Calculated properties

According to r2SCAN meta-GGA, Bi_Ga in cubic Mn2CoGa (F-43m) (sublattice concentration 1/8) (remark: doubtful: the run may have ended in a false, metastable or unconverged electronic or spin state) has a cell parameter a of 5.960 Å, an average distance from the impurity site to the 8 nearest atoms of 2.689 Å and a volume change per atom of 3.473 %.